crystal & theory & remark & result \\
\hline
Pt3Sn(111) on Mo-ended MoB2(0001) (rhombohedral MoB2 structure) & r2SCAN+rVV10 & - & interface separation energy 4.17 J/m^2; contact angle θ 0 deg; film–substrate separation 2.33 Å \\
Ag(111) on Si3N4(0001) (β-silicon nitride structure) & r2SCAN+rVV10 with HSE06 band edges & - & Schottky barrier Φ$_{n}$ 4.00 eV \\
trigonal Ta$_{2}$C(10$\bar{1}$0)/cubic BAs(110) & r2SCAN+rVV10 & this method failed a lab check: work of separation & work of separation per unit area 3.33 J/m^2 \\
Ir(111) in contact with anti-anatase-type Mo$_{2}$N(100) & r2SCAN+rVV10 & - & film–substrate separation 2.14 Å \\